solid Ti(C5Me5)(C3H3N2)3 (C3H3N2 has SMILES c1cn[n-]c1), molecular crystal, space group C2/c, 4 formula units per primitive cell by rev-vdW-DF2 (remark: this method missed its lab check on differences between like compounds; this functional's sublimation energies depend on the pseudopotentials) → energy of sublimation in the static-lattice approximation 143.6 kJ/mol, estimated sublimation enthalpy ΔH_sub at 298 K (static ΔE_sub − 2RT) 138.6 kJ/mol, E_coh (relative to isolated molecules at the in-crystal geometry) 150.7 kJ/mol, molecular relaxation energy (gas-phase minimum minus isolated molecule at its crystal geometry) -7.1 kJ/mol
sublimation Cu4(C3F5O2)4(s) → Cu4(C3F5O2)4(g) (C3F5O2 has SMILES O=C([O-])C(F)(F)C(F)(F)F), molecular crystal, space group P-1, 2 formula units per primitive cell, an ordered model of a disordered crystal by r2SCAN+rVV10//rev-vdW-DF2 (remark: the same calculation in rev-vdW-DF2 missed its lab check on differences between like compounds; the crystal's bond lengths may be wrong, to judge by measurements) → energy of sublimation in the static-lattice approximation 214.1 kJ/mol, enthalpy of sublimation at 298 K 210.4 kJ/mol